Simulation summary

When an Y₂Co₂Ga(100) slab (Cmmm) (7.4 Å thin film) is calculated with GAM, the DOS within ~0.2 eV of EF is 1.060 states/eV per atom, the DOS spin polarization near EF is -40.28 % and the max. atomic spin moment ms is 1.286 Bohr magnetons.
When an isolated sheet of OsOF₃ (Cmcm) (2-layer slab) is calculated with HSE06+D3(BJ) (remark: doubtful), the DOS within ~0.2 eV of EF is 0.117 states/eV per atom.
When a (010) film of Ta3Al (about 10 Å thick (on the ordered crystal's own axes), with In for the outermost Al) is calculated with DFT (LDA), the DOS within ~0.2 eV of EF is 0.887 states/eV per atom.
We ran DFT-HSE06 on a Ti₂PtSi₂(100) slab (P4/mbm) (12.4 Å thin film) and found that its DOS within ~0.2 eV of EF is 0.406 states/eV per atom.
When the (001) surface of CoCu2 (P2/m) (12.3 Å film) is calculated with DFT-HSE06, the DOS within ~0.2 eV of EF is 0.283 states/eV per atom, the DOS spin polarization near EF is -26.18 % and the max. atomic spin moment ms is 2.190 Bohr magnetons.
When a (100) slab of Rh₄NiZn (film thickness ~13 Å, plane indexed on the ordered lattice, Co replacing the outermost Ni atoms) is calculated with DFT-HSE06, the DOS within ~0.2 eV of EF is 0.469 states/eV per atom, the DOS spin polarization near EF is -33.58 % and the max. atomic spin moment ms is 2.482 Bohr magnetons.
We ran DFT-r2SCAN on the (110) surface of Rh5Ni (P4/mmm) (5.7 Å film) (remark: doubtful) and found that its DOS within ~0.2 eV of EF is 1.621 states/eV per atom.
When HfNb₂Si₂ (P4/mbm) is calculated with DFT-PBEsol, the DOS within ~0.2 eV of EF is 0.222 states/eV per atom.
We ran vdW-DF-cx on La₂Y₃ (R3̄m) and found that its DOS within ~0.2 eV of EF is 1.391 states/eV per atom.
When a LaAu₂ZnGa₂(112̄0) slab (P3̄m1) (8.8 Å thin film) is calculated with DFT-HSE06, the DOS within ~0.2 eV of EF is 0.509 states/eV per atom.
When a BaPtPdIn₂(100) slab (P4/nmm) (4.7 Å thin film) is calculated with MS0 (remark: doubtful), the DOS within ~0.2 eV of EF is 0.452 states/eV per atom.
When a BaPd₂Al₅(010) slab (Immm) (14.6 Å thin film) is calculated with r²SCAN+SOC, the DOS within ~0.2 eV of EF is 0.357 states/eV per atom.